First-principles data

tetragonal Al3NiCo4 (space group P4mm, tetragonal) (under +1.12% shear between [001] and [100]) was studied in PET-OMat-S (machine-learned potential), where its E_strained − E_unstrained equals 0.557 meV per atom and its tangential stress equals 1.324 GPa.
trigonal Sn2Pb3MgS6 (space group P3m1, trigonal) was studied in r2SCAN meta-GGA, where its theoretical minimum direct band gap equals 0.381 eV.